DFT results

Calculations on the reaction Ta-O-H* + SiH3(NiPr2) → Ta-O-SiH3* + HNiPr2 (next cycle's ligand exchange; following O-H* + TaCl5 → O-TaCl4* + HCl and then O-TaCl4* + H2O → O-TaCl3(OH)* + HCl and then O-TaCl3(OH)* + H2O → O-TaCl2(OH)2* + HCl and then O-TaCl2(OH)2* + H2O → O-TaCl(OH)3* + HCl and then O-TaCl(OH)3* + H2O → O-Ta(OH)4* + HCl; the grafted Ta is bonded to one O and one OH of the surface) on low-cristobalite SiO2(101) carrying 4.9 single (Q³) SiOH groups per 100 Å² (1.63 nm² cell) with RPBE//r²SCAN+rVV10 (remark: r2SCAN+rVV10 missed its lab check on barriers; a barrierless path may exist; a higher saddle may lie on the way; the saddle covers only a later part of the step; the saddle covers only part of the step) yield a reverse barrier (from the adsorbed products) of 0.55 eV.